Compound  Symmetry  System  Method  Remark  Result
the aqueous cleavage of the Ga-N bond of GaCl2(H2O)-NH2 (a cluster model of GaN) by HF  -  3 further explicit waters, etchant at 1 mol/L, a path on which the metal first binds the new group  ωB97M-V/C-PCM//B3LYP-D4  this method missed its lab check; the change with temperature is unreliable; the metal has fewer neighbors than in many solids, so may react far more easily than its film; the metal may hold too few waters; ωB97M-V's barriers on metals are below measured ones  common logarithm of the transition-state theory (TST) rate per bond per second in 1 molar etchant at 80 °C 4.6
monoclinic HfO2  P21/c  vacancy of O, on the O site with 3 Hf neighbours at a mean 2.08 Å, net spin 1 μB at charge +1 and 0 μB at charge 0, in a metastable form at charge 0  DD-r2SCAN  the host also self-traps holes; such values missed their lab check  PL band width W(0 K) for hole capture by the 0 state 0.49 eV
InGaZnO4 (amorphous, low density, 5.24 g/cm³)  -  Zn atom (bonded to 3 O; to 4 O without the defect; 2.53 Å from the defect) at an O vacancy holding one H (charge -1; as H on metal; the missing O was bonded to 1 In and 2 Zn; nearest metals In at 1.7 Å, Zn at 1.8 Å, Zn at 1.9 Å, Zn at 2.5 Å and Zn at 3.2 Å)  r2SCAN  such values missed their lab check; a learned potential made the glass; metals trap two of the electrons, and in HSE06 such forms are almost never as stable as charge +1  ⁶⁷Zn quadrupolar coupling constant C_Q 50.2 MHz; asymmetry parameter η of the electric field gradient tensor 0.53
β-trisilicon tetranitride  -  O-on-N substitution paired with a C-on-Si substitution, charge -2, spin 1/2, on the N site with 3 Si at a mean 1.74 Å, about C1 symmetry, nucleus: Si with 4 N at 1.74 to 1.76 Å, 2.92 Å from the atom with the most spin  DD-PBE0 on HSE06 geometries  -  atomic spin population (Voronoi partitioning) 0.018 electrons
monoclinic zirconium oxide  P21/c, monoclinic  vacancy on the Zr sublattice, charge -1, spin 1/2, about C1 symmetry, nucleus: O with 3 Zr at 2.06 to 2.11 Å, 2.89 Å from the atom with the most spin  HSE06  the state is in doubt  ¹⁷O Fermi contact term -3.40 MHz; anisotropic ¹⁷O hyperfine coupling constant b (A∥ = a + 2b) -2.37 MHz; quadrupolar coupling constant χ of oxygen-17 0.69 MHz; ηQ 0.63; atomic spin population (Voronoi partitioning) 0.012 electrons; net p-electron spin within the atom's projector augmented-wave sphere 0.010 electrons
gaseous BiI3  -  name: bismuth triiodide  ωB97M-V//ωB97X-D3(BJ)  not checked against measurements; probably a little low, as the bonds to iodine come out too short  vertical electron affinity EA_v 1.73 eV; first VDE of the corresponding monoanion 3.85 eV
freestanding Hf0.5Zr0.5O2 membrane with (010) faces and 6 cation layers, derived from the polar oIII polymorph (Pca2_1)  -  polar axis c, Hf and Zr in alternate planes, with 1 HCl taken up on each face per 27 Å² cell  one-shot HSE06 on r2SCAN+rVV10 orbitals and geometries  not checked against measurements; sensitive to the arrangement of H; the k-mesh can miss a band edge  IP (average of both sides) 8.48 eV; electron affinity referenced to the mean vacuum level of the two surfaces 3.35 eV; theoretical bandgap energy (counting any surface states) 5.1 eV
reaction HCl* → Cl* + H* on Si-terminated C54-TiSi2(111) precovered with 7.3 Cl per nm²  -  1.36 nm² cell  harmonic transition-state theory on r2SCAN+rVV10//rev-vdW-DF2  the same calculation in rev-vdW-DF2 missed its lab check on clean surfaces' barriers; the layer has a lower arrangement that the search missed; the surface itself rearranges; counts from the reactant's rearranged layer; the top may be too high, as its layer is in a higher form than the reactant's; may include a further rebuilding of the surface  log10 γ (reaction probability per gas-phase collision with the surface, no blocking by the layer, 300 °C) -1.7
amorphous SiOCN with 11% H and one added Li atom  -  charge 0, mean over cells' lowest sites  HSE06 on r2SCAN geometries  not checked against measurements; the glass is a bond-switching model; charge or spin leaves the guest in some cells  solution energy (atomic Li reference) -1.43 eV
anatase TiO2 co-doped with 1 Ga substituting for Ti and 1 interstitial H per 8 formula units  -  lowest arrangement found, stress-free  PBEsol  the same calculation in r2SCAN+rVV10 missed its lab check; these methods wrongly put other TiO2 phases below rutile  relative energy (rutile = 0) -18.8 meV per formula unit
4H-carborundum  -  vacancy on the Si sublattice, 4H polytype, charge -2, spin 1, on the quasi-cubic site of Si, about Cs symmetry, nucleus: Si with 4 C at 1.82 to 1.91 Å, 3.68 Å from the atom with the most spin, mean of 4 alike  HSE06  not fully relaxed  atomic spin population (Voronoi partitioning) 0.006 electrons; PAW-sphere s spin population of the atom -0.003 electrons; net p-electron spin within the atom's projector augmented-wave sphere -0.006 electrons; d contribution to the site's PAW-sphere spin magnetisation 0.009 electrons
N_O defect in a-In-Ga-Zn-O with a cation ratio of In:Ga:Zn = 5:1:6  -  charge 0, with N bonded to Zn at 1.96 Å, Zn at 1.98 Å, Zn at 1.99 Å, In at 2.21 Å  r2SCAN  a learned potential made the glass  atoms-in-molecules (AIM) charge on that nitrogen atom -1.23 e
amorphous form of Ga2O3  -  O atom (bonded to 3 Ga; 3.62 Å from the defect) (the lower in shift of 2 such) at interstitial H (charge -1; as a hydroxyl; nearest metals Ga at 2.4 Å, Ga at 2.7 Å, Ga at 2.8 Å, Ga at 2.9 Å and Ga at 3.1 Å)  r2SCAN  not checked against measurements; a learned potential made the glass; metals trap two of the electrons, and in HSE06 such forms are almost never as stable as charge +1; without the cell's charged background, about 0.2 eV higher per unit of positive charge; with the core hole its sign may differ  O 1s XPS binding energy shift (initial-state approximation) referenced to the mean of all O sites in the defect-free film 0.12 eV; O 1s binding energy shift in the initial-state approximation, relative to the same atom without the defect 0.04 eV
bare AlN(10-10)  -  Cl atom (bonded to Al of the surface) of reacted BCl3 (split into BCl2 (on Al and N) and Cl (on Al)), coverage 1.08 per nm²  r2SCAN+rVV10  other products may be lower  Cl(adsorbate)-Al(surface) bond distance 2.16 Å; height h above the top non-H atom of the adsorbate-free slab 2.2 Å
zinc-blende gallium(III) arsenide  F-43m, cubic  F-on-As substitution, charge +2, atom: F with 2 Ga at 2.06 to 2.07 Å, part of the defect  PBEsol ΔSCF on r2SCAN geometries  such values missed their lab check, which had only other elements; one k-point can split like atoms by about 0.3 eV  F 1s BE shift referenced to the fluorine-on-arsenic defect with charge 0 0.56 eV
Cl on O's site in amorphous In-Ga-Zn oxide (In:Ga:Zn = 2:3:1)  -  at an O site originally bonded to Ga at 1.88 Å, Ga at 2.02 Å, Zn at 2.12 Å, In at 2.22 Å, Fermi level at the conduction band minimum, against ½Cl2 and ½O2  DD-PBE0  a learned potential made the glass; not checked against measurements; one site in one model  defect formation energy E^f[X^q] for q = +1 3.05 eV; defect formation energy E^f[X^q] for q = -1 3.40 eV
HF on a fluorinated rutile SnO2(110) slab with 4.7 terminal and 4.7 bridging F per square nanometre  -  coverage 0.78 per nm², intact  RPA@PBEsol//r2SCAN+rVV10  not checked against measurements; depends on the slab's thickness  energy of adsorption, negative when adsorption is favorable -0.31 eV
surface reaction Co(CO)2_ads → Co(CO)_ads + CO_ads on CoSi2(111), Si termination  -  -  optB88-vdW//rev-vdW-DF2  this method puts whole depositions too far uphill  energy of reaction with all species adsorbed separately -0.44 eV
gas-phase dissociation InH2(NHMe) → InH2 + NHMe  -  -  CCSD(T)//ωB97X-D3(BJ)  not checked against measurements  BDE at 0 K 3.03 eV
amorphous oxide with a metal composition of In:Ga:Zn = 4:1:1  -  O atom (bonded to 1 In, 1 Ga and 2 Zn; 3.67 Å from the defect) at interstitial H (charge -1; as a hydroxyl; nearest metals In at 2.6 Å, In at 2.6 Å, Zn at 2.7 Å, In at 2.8 Å and In at 2.8 Å)  HSE06 on r2SCAN geometries  such values missed their lab check; a learned potential made the glass; metals trap two of the electrons, and in HSE06 such forms are almost never as stable as charge +1  oxygen-17 quadrupolar coupling C_Q -3.20 MHz
wurtzite gallium(III) nitride  -  N-on-Ga antisite defect, charge 0, C3v symmetry, local vibrational mode: the 2nd highest of 4 found about its light atoms, degenerate, in a phonon gap  RPBE at r2SCAN's lattice  its lab check passed, but had no case like this; the structure may be metastable in r2SCAN; further local modes may be missing; may depend on the cell's size and k-points  harmonic vibrational frequency 445 cm^-1
Ir(111)-(2×2)-O (θ = 1/4, fcc sites)  -  N atom (bonded to 3 Si, and to Ir of the surface) of intact adsorbed trisilylamine, coverage 0.98 per nm²  r2SCAN+rVV10  at best metastable, as a reacted form is lower  r(N-Si) 1.81 Å; N(adsorbate)-Ir(surface) bond distance 2.37 Å; height h above the top non-H atom of the adsorbate-free slab 1.3 Å
(100)-oriented β-ZrF4 surface  -  reaction Zr* + F* + H2(g) → ZrH* + HF(g) at a top Zr atom (originally bonded to 6 F), 1.54 nm² cell  r2SCAN+rVV10  not checked against measurements  reaction energy of ligand uptake 2.37 eV
the gas-phase reaction AlMeCl2 + HF → AlFCl2 + CH4  -  -  ωB97M-V//PBE0-D3(BJ)  -  enthalpy of reaction at 298 K -159.3 kJ mol⁻¹; ΔrG (298 K, 1 bar) -156 kJ mol⁻¹; ΔrG (500 K, 1 bar) -154 kJ mol⁻¹; ΔrG (700 K, 1 bar) -152 kJ mol⁻¹
single gas-phase pair of neutral Be and Ar atoms  -  lowest electronic state found, the interaction energy over the bare nuclei's repulsion  scalar-relativistic r2SCAN  not checked against measurements  ratio of the interatomic potential to the unscreened nuclear Coulomb repulsion at 3.5 Å 8.27e-05
molybdenum  Im-3m, cubic  B interstitial at the 1/2⟨111⟩ screw dislocation, Burgers vector 1/2⟨111⟩, line along ⟨111⟩, one defect per 8.1 Å of line  PBEsol  -  distance between B and its closest neighboring atom at the core 2.12 Å; Löwdin charge on B at the dislocation core -0.88 e; separation between the most favourable binding site and the centre of the dislocation core 1.2 Å; percentage excess in Voronoi volume at its preferred site in the pristine core 2.8 %
α-cristobalite SiO2(101) surface with 4.9 single silanol groups per nm²  -  O atom (in C4H15HfN2O3Si; bonded to Si and Hf; accepting an H bond from O) of the adsorbed product of the step Hf-O-H* + SiH(NMe2)3 → Hf-O-SiH(NMe2)2* + HNMe2 (earlier: HfCl4 binds at O-H and loses Cl as HCl, then H2O replaces the grafted group's Cl with OH, releasing HCl (three times)), coverage 0.61 per nm²  r2SCAN ΔSCF on r2SCAN+rVV10 geometries  its lab check passed, but had no case like this; the product may have lower forms  O 1s binding energy (referenced to the vacuum level of the adsorbate-free surface, calibrated to one measured line) 536.77 eV; O 1s CLS relative to the substrate component -1.21 eV; initial-state contribution to the substrate-referenced oxygen 1s binding-energy shift -0.61 eV; O 1s core-level shift from the substrate line (final-state part only) -0.60 eV
gas-phase dissociative ionization e⁻ + Si(vinyl)2 → Si(vinyl) + C2H3⁺ + 2 e⁻  -  -  r2SCAN-D4//ωB97X-D3(BJ)  not checked against measurements  thermochemical reaction threshold ΔE(0 K) 12.07 eV
gas-phase reaction Al(CH3CH(CH3)O)(N(CH3)2)2 → AlH(CH3CH(CH3)O)(N(CH3)2) + CH3NCH2  -  -  transition-state theory on PBE0-D3(BJ) with Lindemann falloff  the same calculation in ωB97M-V missed its lab check on main-group rates; the saddle lies below the separated products  log10 k(T, p) in s⁻¹ for T = 300 °C, p = 100 Pa, bath gas N2 -2.5
Si(001)–SiO2 interface  -  O atom (bonded to 1 Si at 1.55 Å; 2.9 Å from the defect's centre; 3.7 Å into the amorphous SiO2 from the interface) at a Si dangling bond (backed by three O) with added O (charge -1; 3.0 Å into the amorphous SiO2 from the interface) in a stack  HSE06 ΔSCF  atoms' shifts narrowly missed their lab check; one small model of the interface; a bond of the stack has broken  ΔBE(O 1s) vs. the interior mean of defect-free amorphous SiO2 -4.27 eV
H2SO4 attack on an In(OH)2(H2O)-OIn(OH)2(H2O) cluster representing In2O3 with In–O bond rupture in aqueous medium  -  3 further explicit waters, etchant at 1 mol/L, its parts already together, a path on which the metal first binds the new group  ωB97M-V/SMD//B3LYP-D4  this method missed its lab check; the metal has fewer neighbors than in many solids, so may react far more easily than its film; the metal may hold too few waters; ωB97M-V's barriers on metals are below measured ones; forms with a further bridge, which can be much lower, were left out  gas-phase electronic contribution to the activation free energy at 25 °C 82.8 kJ mol⁻¹; ΔΔG‡_solv (continuum model, 25 °C) -19.0 kJ mol⁻¹; contribution of the zero-point energy change to the free energy of activation at 25 °C -4.8 kJ mol⁻¹; thermal enthalpy correction to ΔG‡ (excluding ZPE) at 25 °C -2.6 kJ mol⁻¹; −TΔS‡ at 25 °C 4.5 kJ mol⁻¹
the reaction SiClF* → SiCl* + F* on Si-terminated NbSi2(10-12)  -  -  harmonic transition-state theory on r2SCAN+rVV10//rev-vdW-DF2  the same calculation in rev-vdW-DF2 missed its lab check on barriers; the surface itself rearranges  log10(kf/s⁻¹) at 200 °C 7.0; log10(kf/s⁻¹) at 300 °C 7.9; log10(kf/s⁻¹) at 400 °C 8.5; log10 of the reverse reaction rate per site in s⁻¹ at unit coverages and 300 °C 4.3